DFT results

Crystal	Symmetry	System	Method	Remark	E_f [eV per atom]
NbP	I41md	-	DFT (PBE)	doubtful: it includes the strain energy of another functional's geometry	-1.04
Hf4PtS8Se2	-	2D sheet	DFT (PBE)	-	-1.26
GaAlP2	P3m1	-	DFT (r2SCAN)	doubtful: it includes the strain energy of another functional's geometry	-0.62
YZnAsO	P4/nmm	-	SevenNet-l3i5 (machine-learned potential)	-	-1.82